Compound & Space group & System & Theory & Remark & Result \\
\hline
BaMg$_{2}$N$_{2}$ & - & (110)-oriented film, around 11 Å in thickness, indices relative to the ordered structure's axes, outermost Ba exchanged for Ca & r²SCAN & - & CBM depth below vacuum 3.24 eV \\
SnGe3 & Pmn21 & (100) surface, 6.3 Å film, hydrogen-capped & PBE & - & valence band maximum below the vacuum level 4.99 eV \\
WMoTe$_{4}$ & Pmn2$_{1}$ & free-standing 2D crystal, 1 layer thick & rVV10 & - & density of states within about 0.2 eV of the Fermi energy 0.197 states/eV per atom \\
3R-tungsten(IV) sulfide & R3m & free-standing 2D crystal, 2-layer slab & rev-vdW-DF2 & doubtful & CBM depth below vacuum 4.08 eV \\
HfSn2S5Se & Cm & sheet, 2 layers & LDA & - & CBM depth below vacuum 5.87 eV \\
GaAlAsSb & P3m1 & (11-20) surface, 8.4 Å film & PBEsol & - & valence band maximum below the vacuum level 5.05 eV \\
HgS (mercury(II) sulfide) & P6$_{3}$mc & (10$\bar{1}$0) facet, 3.6 Å thick & PBEsol & - & CBM depth below vacuum 4.31 eV \\
θ-Al$_{2}$Cu(101) surface & - & 9.4 Å thick & PBEsol & - & vacuum work function 4.59 eV \\
SiGe & Pmma & neutral Si-site vacancy ($\mathrm{V_{Si}}$), 32-atom simulation cell, Si-rich chemical potentials & MACE-MPA-0 (machine-learned potential) & - & E$_{form}$ 2.24 eV \\
TiNbO$_{4}$(100) surface & Cmmm & 13.1 Å thick & LDA & - & density of states within about 0.2 eV of the Fermi energy 0.501 states/eV per atom \\
CdZnS2 & P3m1 & (11-20) surface, 3.9 Å film & HSE06@PBE & - & computed minimum vertical band gap 3.572 eV \\
Si$_{2}$CO$_{6}$ & C2 & neutral Si on the C site ($\mathrm{Si_{C}}$), 36-atom host supercell & LDA & - & mean outward relaxation of the nearest neighbours around the defect 0.216 Å; largest atomic shift in the host crystal 0.226 Å \\
ZrGeS₃Se & P3m1 & substitutional P on the S site (PS) (site 2 of 3), 8.33% P doping & PBE+D3(BJ) & - & unit cell dimension a 3.539 Å; lattice parameter c 11.62 Å; doped-site bond distance d$_{avg}$, averaged over the 3 nearest neighbours 2.545 Å; volume change per atom -1.030 % \\
KNbS$_{2}$(11$\bar{2}$0) surface & P6$_{3}$/mmc & 3.4 Å thick & PBEsol & - & mean nearest-neighbour distance 2.620 Å; film thickness measured between the outermost atomic centers 2.747 Å; minimum interatomic distance 2.434 Å \\
LiZnPTe$_{4}$ & I$\bar{4}$ & - & PBEsol & - & hole effective mass (harmonic mean over directions) 0.476 mₑ \\
Ti$_{2}$CrN$_{3}$(010) surface & Immm & 8.3 Å thick & r²SCAN & - & vacuum work function 3.17 eV \\